Compound, Symmetry, Case, measured, Functional, Remark, Result
trigonal SbAl4BAs6, "P3m1, No. 156", -, -, PBEsol, -, volume 22.7 Å³ per atom
Ag2SnSSe2, Cmc21, +3.38% shear strain between [010] and [100], -, revTPSS, doubtful: the gap is so narrow that the bands may be crossed or inverted, calculated band gap 0.11 eV
rhombohedral PbCu3, "R-3m, No. 166", -, -, r2SCAN, -, formation energy 0.15 eV per atom
HP1-silicon disulfide, -, -, -, GW (G₀W₀@r2SCAN), -, calculated band gap 5.04 eV
AuAlS2, R3m, -, -, HSE06, -, onset of strong absorption (10 per μm) 3.133 eV; reflectance at 589 nm 24.65 %; refractive index at 589 nm 2.972; extinction coefficient at 589 nm 0.001; refractive index at 193 nm 2.658; extinction coefficient at 193 nm 1.379
trigonal AlGa2As2Sb, "P3m1, No. 156", -, -, PBEsol, -, volume 24.9 Å³ per atom
laitakarite (Bi4Se3), -, "ε_[11-20] = +2.4%, uniaxial", -, optB86b-vdW, -, calculated band gap 0.00 eV
B2 TiAu, Pm-3m, at 5 GPa, -, PBEsol+DMFT, -, calculated band gap 0.00 eV
orthorhombic Rh5Cr, "Cmmm, No. 65", -, -, MACE-MPA-0 (machine-learned potential), -, volume 13.9 Å³ per atom
tetragonal Al5Mn2Hf, "I4/mmm, No. 139", -, -, r2SCAN-L, -, magnetic moment 0.00 μB per atom
rhombohedral Mg3Be2Se2Te3, "R3m, No. 160", -, -, r2SCAN+rVV10, -, volume 26.1 Å³ per atom
hexagonal PuNaCO5, "P6_3/mmc, No. 194", -, -, MVS, -, magnetic moment 0.37 μB per atom
trigonal Pt2HfS2Se4, "P3m1, No. 156", -, -, HSE12s, -, calculated smallest direct gap 1.556 eV
orthorhombic PtCoRhTa, "Pmmm, No. 47", -, -, SevenNet-0 (machine-learned potential), -, volume 14.4 Å³ per atom
PmPo, Fm-3m, -, -, HSE06, -, density of states within about 0.2 eV of the Fermi level 0.509 states/eV per atom; mean Fermi velocity 9.349 10⁵ m/s
orthorhombic Cu3CaO4, "Cmmm, No. 65", -, -, PBEsol, doubtful, formation energy -1.16 eV per atom
ScCr2AlO6, R3, +0.8% uniaxial strain along [0001], -, HSE06, -, calculated band gap 4.43 eV
tetragonal PbO2 (lead dioxide), "I4_1/amd, No. 141", -, "PbO2 (β, P42/mnm): optical gap = 1.7 eV", HSE06, -, calculated band gap 0.77 eV
cubic FeRbCl3, "Pm-3m, No. 221", "ε_[001] = -1.5%, uniaxial", -, r2SCAN, "doubtful: the cells may be in different spin or electronic states, so their differences needn't come from the stated change", "energy relative to the unstrained cell -18.97 meV/atom; uniaxial stress, positive in tension -1.415 GPa"
monoclinic Zn3Ni7, "C2/m, No. 12", -, -, LDA, -, density of states within about 0.2 eV of the Fermi level 1.042 states/eV per atom; spin polarisation near the Fermi level -27.82 %; largest spin moment on one atom 0.263 μB
V2SnO6, P-31m, spins alternating (11-20) planes, -, LDA, -, magnetic moment 0.00 μB per atom
tetragonal CsLi2ICl2, "I-42m, No. 121", -, -, HSE06, -, calculated band gap 5.60 eV
tetragonal Al2BeSiN4, "I-42m, No. 121", -, -, mBJ, -, electron effective mass 0.41 electron masses
tetragonal Zn2CuMgO4, "I-42m, No. 121", -, -, PBEsol+SOC, -, "density of states within about 0.2 eV of the Fermi level 0.634 states/eV per atom; largest spin moment on one atom 0.554 μB; largest orbital moment on one atom, in size 0.156 μB"